First-principles data

MACE-MPA-0 (machine-learned potential) gives a neutral vacant O site (site 3 of 4) in ReLa2O5 (space group No. 85) (32-atom cell, from the pure elements) a defect formation energy of 4.5 eV.